DFT results

SrPt3O6 (space group Cmmm) | DFT (r2SCAN) | κ_L along a at 300 K (BTE, r2SCAN) 37.80 W/m·K | BTE-calculated b-direction phonon thermal conductivity κ_ph at 300 K in r2SCAN 33.95 W/m·K | lattice contribution to the c-axis thermal conductivity at 300 K from Boltzmann transport theory at the r2SCAN level 43.77 W/m·K | phonon mean free path at 50% cumulative lattice thermal conductivity at 300 K (BTE, r2SCAN) 135.8 nm | isotropic average of the lattice thermal conductivity tensor at 300 K without isotopic disorder (phonon Boltzmann equation, r2SCAN meta-GGA) 39.04 W/m·K | four-phonon (4ph) share of scattering among the phonons responsible for heat transport at 300 K from the Peierls–Boltzmann equation in r2SCAN 7.3 %